[HSE06 on r2SCAN geometries] amorphous InGaZnO4 (a-InGaZnO4), Zn atom (bonded to 5 O; 3.88 Å from the defect) at an O vacancy holding two H (charge +2; as one H on metal and a hydroxyl; the missing O was bonded to 2 In and 1 Ga; nearest metals Ga at 1.8 Å, In at 2.1 Å, In at 3.0 Å, Ga at 3.7 Å and Ga at 3.7 Å) (remark: such values missed their lab check; a learned potential made the glass): zinc-67 quadrupolar coupling C_Q = 15.4 MHz